Computed values

rev-vdW-DF2 run on reaction Ti(CH3)2Cp2* → Ti(CH3)Cp2* + CH3* on Si-terminated C54-TiSi2(111) precovered with 7.7 CH3 per nm², surface cell area 1.82 nm² (remark: this method missed its lab check on clean surfaces' barriers; the surface itself rearranges) finished: E_a from the adsorbed reactant = 1.08 eV, apparent activation energy relative to the gas-phase reactant = 0.50 eV, E_TS(covered) − E_TS(clean), both relative to the gas phase = 1.04 eV
r²SCAN+rVV10//rev-vdW-DF2 run on dissociation of SiFI* into SiF* and I* on the Si-terminated HfSi(210) surface (lattice parameters b < c < a) (remark: the same calculation in rev-vdW-DF2 missed its lab check) finished: E_a from the adsorbed reactant = 0.48 eV
optB88-vdW//rev-vdW-DF2 run on NbCl5(a) → NbCl4(a) + Cl(a) on Si-terminated NbSi2(10-12) predosed to a coverage of 9.8 H atoms/nm², surface cell area 1.53 nm² (remark: the same calculation in rev-vdW-DF2 missed its lab check on clean surfaces' barriers; the surface itself rearranges; the layer rearranges into a higher form than its reference, and a lower one may exist) finished: E_a from the adsorbed reactant = 0.23 eV, apparent activation energy relative to the gas-phase reactant = -1.23 eV, E_TS(covered) − E_TS(clean), both relative to the gas phase = 0.95 eV
r²SCAN+rVV10//rev-vdW-DF2 run on the reaction CH3OH* → CH3* + OH* on Rh(211) precovered with 9.4 CO per nm², 1.07 nm² cell (remark: the same calculation in rev-vdW-DF2 missed its lab check on clean surfaces' barriers; the slab's lower magnetic state isn't used) finished: E_a from the adsorbed reactant = 1.98 eV, apparent activation energy relative to the gas-phase reactant = 1.01 eV, E_TS(covered) − E_TS(clean), both relative to the gas phase = 0.54 eV
rev-vdW-DF2 run on dissociation of adsorbed Ir(CH2CHCH2)(CO)3 into adsorbed Ir(CH2CHCH)(CO)3 and H on Ir(100) (remark: this method missed its lab check; it probably has a faster way to split) finished: E_a from the adsorbed reactant = 0.50 eV, apparent activation energy relative to the gas-phase reactant = -4.61 eV
RPBE//rev-vdW-DF2 run on SiF4(a) → SiF3(a) + F(a) on the Si-terminated (110) face of Mo5Si3 finished: E_a from the adsorbed reactant = 1.07 eV, apparent activation energy relative to the gas-phase reactant = 1.17 eV
optB88-vdW//rev-vdW-DF2 run on the reaction Ir(C2H4)2(Cp)* → Ir(cyclo[CCHCHCHCH])(C2H4)2* + H* on Si-terminated IrSi(011) (axes b < a < c) (remark: the same calculation in rev-vdW-DF2 missed its lab check; the barrier may be far too high, as the path may not begin at the reactant's lowest pose) finished: E_a from the adsorbed reactant = 1.15 eV
optB88-vdW//rev-vdW-DF2 run on reaction Co(iPr-amd)2* → Co(iPr-amd)* + iPr-amd* on Si-terminated CoSi2(111) precovered with 4.0 CH3 per nm², 1.49 nm² cell, iPr-amd: N,N'-diisopropylacetamidinate (remark: the same calculation in rev-vdW-DF2 missed its lab check on clean surfaces' barriers; the surface itself rearranges; the program warned about an electronic state; a lower path may have been missed; DFT didn't follow the whole path) finished: E_a from the adsorbed reactant = 1.86 eV, apparent activation energy relative to the gas-phase reactant = 0.15 eV
rev-vdW-DF2 run on RuH2(PF3)4* → RuH2(PF3)3* + PF3* on Al-terminated RuAl(100) with 1.9 CH3CH(CH2)CH3 nm⁻² preadsorbed, surface cell area 1.61 nm² (remark: this method missed its lab check on clean surfaces' barriers; an adsorbed state may be short-lived; further bonds break past the saddle) finished: E_a from the adsorbed reactant = 0.58 eV
rev-vdW-DF2 run on surface reaction CH3OH_ads → CH2OH_ads + H_ads on Ru(0001) with 5.9 × 10¹⁴ cm⁻² of preadsorbed CH3, surface cell area 1.02 nm² (remark: this method missed its lab check on clean surfaces' barriers) finished: E_a from the adsorbed reactant = 0.71 eV, E_a of the reverse step, with the products adsorbed apart as the reference = 0.98 eV, E_TS(covered) − E_TS(clean), both relative to the gas phase = 0.35 eV
r²SCAN+rVV10//rev-vdW-DF2 run on formation of CH3NCH* and H* from adsorbed CH3NCH2 on (010)-oriented ScSi with Sc/Si surface termination (Miller indices for c < a < b) (remark: the same calculation in rev-vdW-DF2 missed its lab check) finished: E_a from the adsorbed reactant = 0.80 eV, apparent activation energy relative to the gas-phase reactant = -1.05 eV
r²SCAN+rVV10//rev-vdW-DF2 run on Si3H8* dissociation into SiH3SiH2SiH2* and H* on the Si-terminated (112) surface of tetragonal MoSi2 with 5.6 preadsorbed I atoms per nm², surface cell area 1.24 nm² (remark: the same calculation in rev-vdW-DF2 missed its lab check on clean surfaces' barriers; the surface itself rearranges; the barrier may be far too high, as the path may not begin at the reactant's lowest pose; the layer rearranges into a higher form than its reference, and a lower one may exist; the search may have missed a lower arrangement of the layer) finished: E_a from the adsorbed reactant = 1.13 eV
r²SCAN+rVV10//rev-vdW-DF2 run on surface reaction SiH3CH3* → SiH2CH3* + H* over CoSi(100) (Co/Si termination) at a Me-amd coverage of 3.2 per nm², 1.56 nm² cell, Me-amd: N,N'-dimethylacetamidinate (remark: the same calculation in rev-vdW-DF2 missed its lab check on clean surfaces' barriers; it may split as it lands; the layer has a lower arrangement that the search missed; the slab's lower magnetic state isn't used) finished: E_a from the adsorbed reactant = 0.70 eV
rev-vdW-DF2 run on elementary step CCCHCCC* → CCHCC* + C2* over the Al/Ir termination of IrAl(110) after deposition of 15.6 Al atoms per nm², surface cell area 1.02 nm² (remark: this method missed its lab check on clean surfaces' barriers; the surface itself rearranges; an adsorbed state may be short-lived; the barrier may be too high, as the path starts above the reactants' lowest state) finished: E_a from the adsorbed reactant = 1.91 eV, E_a of the reverse step, with the products adsorbed apart as the reference = 1.43 eV
RPBE//rev-vdW-DF2 run on reaction Cu(cod)* → Cu(cyclo[CCH2CH2CHCHCH2CH2CH])* + H* on Al/Cu-terminated θ-CuAl2(101), cod: 1,5-cyclooctadiene finished: E_a from the adsorbed reactant = 1.31 eV
rev-vdW-DF2 run on the reaction SiH2Cl2* → SiHCl2* + H* on Si-terminated NiSi2(111) precovered with 8.7 Cl per nm², 1.15 nm² cell (remark: this method missed its lab check on clean surfaces' barriers; the surface itself rearranges) finished: E_a from the adsorbed reactant = 1.93 eV, apparent activation energy relative to the gas-phase reactant = 1.68 eV